crystal & case & theory & remark & activation energy for molecular desorption from the Arrhenius equation at 250 °C [eV] & log10 of the rate coefficient for molecular desorption in s⁻¹ at 150 °C & log10 of the rate coefficient for molecular desorption in s⁻¹ at 250 °C & log10 of the rate coefficient for molecular desorption in s⁻¹ at 350 °C \\
\hline
methylated amorphous SiO$_{2}$ as a model for SiOCH, with 2.8 Si–CH$_{3}$ nm⁻² and 1.4 OH nm⁻² & trichloro(cyclopentadienyl)hafnium adsorbed, 1.45 nm² cell & transition-state theory on optB88-vdW//r²SCAN+rVV10 & not checked against measurements; one patch of a glass that a learned potential made; the slab may have a lower form & 0.76 & 9.5 & 11.3 & 12.5 \\